KVOF3 [Cm], element: V
functional: PBEsol+U+V
average U value from linear response theory: 5.63 eV
mean linear-response V (metal–ligand): 1.37 eV
PBEsol+U+V d-orbital weight at the VBM: 63 %

BaCuFeS3 [Ama2], element: Fe
functional: PBEsol+U+V
average U value from linear response theory: 6.15 eV
mean linear-response V (metal–ligand): 0.63 eV
PBEsol+U+V d-orbital weight at the VBM: 39 %

eskolaite (chromic oxide), element: Cr
functional: PBEsol+U+V
average U value from linear response theory: 6.57 eV
mean linear-response V (metal–ligand): 1.08 eV
PBEsol+U+V d-orbital weight at the VBM: 20 %

Co3(PO4)2(OH)2 [P-1], element: Co
functional: PBEsol+U+V
average U value from linear response theory: 8.33 eV
mean linear-response V (metal–ligand): 1.16 eV
PBEsol+U+V d-orbital weight at the VBM: 8 %

Li3Ni2RuO6 [C2], element: Ru
functional: PBEsol+U+V
average U value from linear response theory: 4.76 eV
mean linear-response V (metal–ligand): 1.02 eV
PBEsol+U+V d-orbital weight at the VBM: 17 %

manganese monoxide (MnO) [P-6m2], element: Mn
functional: PBEsol+U+V
average U value from linear response theory: 5.86 eV
mean linear-response V (metal–ligand): 0.59 eV
PBEsol+U+V d-orbital weight at the VBM: 27 %

V2O3F [Pc], element: V
functional: PBEsol+U+V
average U value from linear response theory: 6.53 eV
mean linear-response V (metal–ligand): 1.31 eV
PBEsol+U+V d-orbital weight at the VBM: 32 %

Ba3Nb4O12 [P4/mmm], element: Nb
functional: PBEsol+U+V
average U value from linear response theory: 5.20 eV
mean linear-response V (metal–ligand): 1.73 eV

perovskite potassium vanadium trifluoride [Pm-3m], element: V
functional: PBEsol+U+V
average U value from linear response theory: 6.32 eV
mean linear-response V (metal–ligand): 1.64 eV
PBEsol+U+V d-orbital weight at the VBM: 83 %

KCoO2 [I-42d], element: Co
functional: PBEsol+U+V
average U value from linear response theory: 7.10 eV
mean linear-response V (metal–ligand): 1.59 eV
PBEsol+U+V d-orbital weight at the VBM: 18 %

CuMn2F6 [C2/m], element: Cu
functional: PBEsol+U+V
average U value from linear response theory: 8.79 eV
mean linear-response V (metal–ligand): 0.98 eV
PBEsol+U+V d-orbital weight at the VBM: 48 %

Sr2NbVO6 [I4/m], element: V
functional: PBEsol+U+V
average U value from linear response theory: 6.31 eV
mean linear-response V (metal–ligand): 1.42 eV
PBEsol+U+V d-orbital weight at the VBM: 38 %

CsCoO2 [I-42d], element: Co
functional: PBEsol+U+V
average U value from linear response theory: 7.37 eV
mean linear-response V (metal–ligand): 1.82 eV
PBEsol+U+V d-orbital weight at the VBM: 18 %

LiMnCrO4 [Imma], element: Mn
functional: PBEsol+U+V
average U value from linear response theory: 7.28 eV
mean linear-response V (metal–ligand): 1.05 eV
PBEsol+U+V d-orbital weight at the VBM: 18 %

RbLiOs2O6 [P63/mmc], element: Os
functional: PBEsol+U+V
average U value from linear response theory: 4.79 eV
mean linear-response V (metal–ligand): 1.30 eV
PBEsol+U+V d-orbital weight at the VBM: 35 %

Mn4NCl5 [C2/m], element: Mn
functional: PBEsol+U+V
average U value from linear response theory: 5.63 eV
mean linear-response V (metal–ligand): 0.18 eV
PBEsol+U+V d-orbital weight at the VBM: 23 %